{"formula": "RuF_ads → Ru_ads + F_ads on RuAl(100), Al-terminated", "xc": "r²SCAN+rVV10//rev-vdW-DF2", "remark": "the same calculation in rev-vdW-DF2 missed its lab check; an earlier saddle may be higher", "reaction barrier measured from the adsorbed reactant [eV]": 0.05}
{"formula": "the reaction CH3CH(CH2)CH3* → CH3C(CH2)CH3* + H* on Al/Ir-terminated IrAl(110)", "xc": "rev-vdW-DF2", "remark": "this method missed its lab check", "reaction barrier measured from the adsorbed reactant [eV]": 0.51}
{"formula": "TaNF* dissociation into TaF* and N* on the N-terminated ε-TaN(10-11) surface", "xc": "r²SCAN+rVV10//rev-vdW-DF2", "remark": "the same calculation in rev-vdW-DF2 missed its lab check; the saddle has no imaginary mode on a rigid slab", "reaction barrier measured from the adsorbed reactant [eV]": 1.48}
{"formula": "the reaction CH3C(C)OH* → CH3C(C)O* + H* on Ru(0001)", "xc": "rev-vdW-DF2", "remark": "this method missed its lab check", "reaction barrier measured from the adsorbed reactant [eV]": 0.60}
{"formula": "cyclo[CH(SiH)CHCHCHCH]* decomposition to adsorbed cyclopentadienyl and SiH* over Si-terminated tetragonal MoSi₂(112)", "xc": "RPBE//rev-vdW-DF2", "remark": "the surface itself rearranges; the saddle has no imaginary mode on a rigid slab", "reaction barrier measured from the adsorbed reactant [eV]": 0.24}
{"formula": "surface decomposition of CHNH* to CNH* + H* on the Si termination of TiSi₂(111) in the C54 phase", "xc": "rev-vdW-DF2", "remark": "this method missed its lab check", "reaction barrier measured from the adsorbed reactant [eV]": 1.39}
{"formula": "elementary step BH₂F* + * → BH₂* + F* on Rh(111)", "xc": "optB88-vdW//rev-vdW-DF2", "remark": "the same calculation in rev-vdW-DF2 missed its lab check; the path may rise further; only an estimate, as no saddle converged", "reaction barrier measured from the adsorbed reactant [eV]": 0.00, "transition-state energy relative to the gas-phase reactant [eV]": -0.15}
{"formula": "elementary step CH₂CN* + * → CHCN* + H* on Ni(111)", "xc": "rev-vdW-DF2", "remark": "this method missed its lab check", "reaction barrier measured from the adsorbed reactant [eV]": 0.88}
{"formula": "dissociation of adsorbed Co(cyclo[CCHCHCHCH])(CO)₂ into Co(CO)₂* and cyclo[CCHCHCHCH]* on Co(0001)", "xc": "RPBE//rev-vdW-DF2", "reaction barrier measured from the adsorbed reactant [eV]": 0.94}
{"formula": "reaction Ti(CH3CH(CH3)OH)(CH3CH(CH3)O)(NH)* → Ti(CH3CH(CH3)O)(NH)* + CH3CH(CH3)OH* on N/Ti-terminated TiN(100)", "xc": "RPBE//rev-vdW-DF2", "reaction barrier measured from the adsorbed reactant [eV]": 0.37}
{"formula": "H₂O(ads) → OH(ads) + H(ads) on Si-terminated tetragonal WSi₂(112)", "xc": "optB88-vdW//rev-vdW-DF2", "remark": "the same calculation in rev-vdW-DF2 missed its lab check", "reaction barrier measured from the adsorbed reactant [eV]": 0.39, "transition-state energy relative to the gas-phase reactant [eV]": -0.04}
{"formula": "dissociation of adsorbed SiClF into SiCl* and F* on Si-terminated TaSi₂(10-12)", "xc": "optB88-vdW//rev-vdW-DF2", "remark": "the same calculation in rev-vdW-DF2 missed its lab check; the surface itself rearranges", "reaction barrier measured from the adsorbed reactant [eV]": 0.38}
{"formula": "reaction cyclo[C(C)CCHCHCH]* → CCHCHCHCC* on Al/Sc-terminated Al₃Sc(111)", "xc": "optB88-vdW//rev-vdW-DF2", "remark": "the same calculation in rev-vdW-DF2 missed its lab check", "reaction barrier measured from the adsorbed reactant [eV]": 0.68}
{"formula": "elementary step HCOO* + * → CO₂* + H* on Mo(111)", "xc": "rev-vdW-DF2", "remark": "this method missed its lab check; the path may rise further; only an estimate, as no saddle converged", "reaction barrier measured from the adsorbed reactant [eV]": 0.38}
{"formula": "fragmentation of surface-bound C₂H₅ into surface-bound CH₃ and CH₂ on the (001) face of beta-Mo₂N terminated by molybdenum and nitrogen", "xc": "RPBE//rev-vdW-DF2", "reaction barrier measured from the adsorbed reactant [eV]": 1.26}
{"formula": "the reaction HCOOH* → HCOO* + H* on Ir(211)", "xc": "rev-vdW-DF2", "remark": "this method missed its lab check", "reaction barrier measured from the adsorbed reactant [eV]": 0.24, "transition-state energy relative to the gas-phase reactant [eV]": -0.87}
{"formula": "the reaction W(CH3NCH2)(N(CH3)2)* → W(N(CH3)2)* + CH3NCH2* on W(110)", "xc": "r²SCAN+rVV10//rev-vdW-DF2", "remark": "the same calculation in rev-vdW-DF2 missed its lab check", "reaction barrier measured from the adsorbed reactant [eV]": 1.29}
{"formula": "dissociation of adsorbed CH₂C into CHC* and H* on Si-terminated CoSi₂(111)", "xc": "RPBE//rev-vdW-DF2", "reaction barrier measured from the adsorbed reactant [eV]": 1.31}
{"formula": "reaction SiH2Cl2* → SiH2Cl* + Cl* on Si-terminated ZrSi2(021) (axes c < a < b)", "xc": "r²SCAN+rVV10//rev-vdW-DF2", "remark": "the same calculation in rev-vdW-DF2 missed its lab check; DFT didn't follow the whole path", "reaction barrier measured from the adsorbed reactant [eV]": 0.22, "transition-state energy relative to the gas-phase reactant [eV]": -0.24}
{"formula": "decomposition of adsorbed SiIN(C(CH₃)(NCH(CH₃)₂))(CH(CH₃)₂) to adsorbed N,N'-diisopropylacetamidinate and adsorbed SiI on the Ni termination of δ-Ni₂Si(100) (indexed with b < a < c)", "case": "iPr-amd: N,N'-diisopropylacetamidinate", "xc": "rev-vdW-DF2", "remark": "this method missed its lab check; the surface itself rearranges; the barrier may be too low, as DFT didn't follow the whole path", "reaction barrier measured from the adsorbed reactant [eV]": 0.79}
{"formula": "reaction RuI* → Ru* + I* on Ru/Si-terminated CsCl-type RuSi(110)", "xc": "rev-vdW-DF2", "remark": "this method missed its lab check", "reaction barrier measured from the adsorbed reactant [eV]": 0.51}
{"formula": "reaction Al(acac)* → Al* + acac* on Al/Co-terminated CoAl(110)", "case": "acac: acetylacetonate", "xc": "r²SCAN+rVV10//rev-vdW-DF2", "remark": "the same calculation in rev-vdW-DF2 missed its lab check; the slab's lower magnetic state isn't used", "reaction barrier measured from the adsorbed reactant [eV]": 1.93}
{"formula": "SiH₂Cl₂* → SiH₂Cl* + Cl* on Co/Si-terminated CoSi(100)", "xc": "RPBE//rev-vdW-DF2", "remark": "it probably has a faster way to split", "reaction barrier measured from the adsorbed reactant [eV]": 0.38, "transition-state energy relative to the gas-phase reactant [eV]": -0.34}
{"formula": "dissociation of adsorbed SiI₂OH into SiIOH* and I* on Si-terminated Mo₃Si(110)", "xc": "optB88-vdW//rev-vdW-DF2", "remark": "the same calculation in rev-vdW-DF2 missed its lab check", "reaction barrier measured from the adsorbed reactant [eV]": 0.17}